Calculated properties

monoclinic Nb3 S6 Y1 (Cm, #8); r²SCAN; D_calc 4.64 g/cm³; ΔE vs. competing phases -33 meV/atom; E_coh 5.76 eV per atom
orthorhombic Ge1 Pt1 S1 (Pca21, #29); Boltzmann equation in PBEsol; mean phonon contribution to the thermal conductivity κ_ph (300 K, PBEsol) 26.6 W/m-K
CaAl2Si2-type BaCd2As2 (P-3m1), temperature: 600; self-consistent phonons (a learned potential corrected by r²SCAN+rVV10, on DFT's structure as the potential relaxed it when warm); dynamical stabilization temperature (SCPH, r2SCAN-corrected potential) 0.0 K
orthorhombic Hf1 K2 O3 (Cmc21, #36); HSE; computed E_gap 5.28 eV